First-principles data

HgZn2Sn3P6 (P-4m2), neutral Sn vacancy (site 2 of 2), 24-atom cell / DFT-PBE / mean radial shift ⟨Δr⟩ of the defect's first neighbours (negative if inward) -0.076 Å / maximum atomic displacement in the host lattice 0.167 Å